SrPbPBr, sheet by PBE+D3 (remark: doubtful) -> E_vac − E_VBM 6.1 eV
CdCaCl4, free-standing 2D crystal by HSE06@PBE -> E_vac − E_VBM 9.0 eV
Mo2SSe3, free-standing 2D crystal, uniaxially strained by +4% along a shortest lattice vector, transverse dimensions unchanged by PBE (remark: doubtful) -> E_vac − E_VBM 5.3 eV
ZrAsBr, free-standing 2D crystal by LDA (remark: doubtful) -> E_vac − E_VBM 5.3 eV
ZrSnSSe3, free-standing 2D crystal, uniaxially strained by +3.6% along a shortest lattice vector, transverse dimensions unchanged by HSE03 -> E_vac − E_VBM 6.5 eV
In2SeS, free-standing 2D crystal by PBE (remark: doubtful) -> E_vac − E_VBM 6.4 eV
MoSeTe, free-standing 2D crystal by rSCAN (remark: doubtful) -> E_vac − E_VBM 5.1 eV
PbSnO2, sheet, +0.8% biaxial strain in its plane by PBE0@PBE -> E_vac − E_VBM 5.6 eV
ScSbSe2Te, free-standing 2D crystal by HSE06 (remark: doubtful) -> E_vac − E_VBM 5.1 eV
aluminium trichloride (AlCl3), free-standing 2D crystal, biaxial strain ε∥ = +1% by r²SCAN -> E_vac − E_VBM 8.3 eV
W2SSe3, sheet, +3% uniaxial strain in its plane, at right angles to a shortest lattice vector, other dimensions held by PBE (remark: doubtful) -> E_vac − E_VBM 5.1 eV
Sb2Se2Te, sheet, +0.75% biaxial strain in its plane by revPBE+SOC (remark: doubtful) -> E_vac − E_VBM 5.3 eV
SnBi2Se4, free-standing 2D crystal by rev-vdW-DF2 (remark: doubtful) -> E_vac − E_VBM 5.1 eV
Mo3S4Se2, free-standing 2D crystal by PBEsol (remark: doubtful) -> E_vac − E_VBM 5.5 eV
InSbTe3, free-standing 2D crystal by PBEsol (remark: doubtful) -> E_vac − E_VBM 5.2 eV
sodium hexachloroniobate(V) (NaNbCl6), free-standing 2D crystal, biaxial strain ε∥ = -1.5% by HSE06@PBE -> E_vac − E_VBM 8.6 eV
WMoO6, free-standing 2D crystal, -2.4% uniaxial strain along the shortest lattice vector by r²SCAN (remark: doubtful) -> E_vac − E_VBM 8.6 eV
MgSn2O3, free-standing 2D crystal by r²SCAN -> E_vac − E_VBM 5.1 eV
WMoTe4, sheet, +1.2% biaxial strain in its plane by revTPSS -> E_vac − E_VBM 4.9 eV
indium(II) selenide (InSe), free-standing 2D crystal by vdW-DF-cx -> E_vac − E_VBM 6.1 eV
Ti2S3Se, free-standing 2D crystal by r²SCAN -> E_vac − E_VBM 6.5 eV
cobaltous bromide (CoBr2), free-standing 2D crystal by PBE -> E_vac − E_VBM 5.8 eV
GeSnSe4, sheet by PBE -> E_vac − E_VBM 5.8 eV
HfZrS4, free-standing 2D crystal, biaxial strain ε∥ = +2% by PBEsol -> E_vac − E_VBM 6.5 eV
AuGaBr4, free-standing 2D crystal, using the AgGaBr4 cell parameters by HSE06 -> E_vac − E_VBM 6.4 eV
TiSnS4, sheet by PBE -> E_vac − E_VBM 6.4 eV
CdP2SnS6, sheet by PBEsol (remark: doubtful) -> E_vac − E_VBM 5.6 eV
Al4TeSeS2, free-standing 2D crystal by B3LYP+D3(BJ)-ATM (remark: doubtful) -> E_vac − E_VBM 6.1 eV
molybdenum(IV) selenide (MoSe2), free-standing 2D crystal, using the MoS2 cell parameters by HSE06@PBE -> E_vac − E_VBM 5.3 eV
Al4TeSe2S, free-standing 2D crystal, biaxial strain ε∥ = +3% by LDA (remark: doubtful) -> E_vac − E_VBM 5.9 eV
calcium dibromide (CaBr2), free-standing 2D crystal by PBE0@PBE -> E_vac − E_VBM 8.9 eV
bismuth sulphide (Bi2S3), free-standing 2D crystal by SCAN -> E_vac − E_VBM 6.6 eV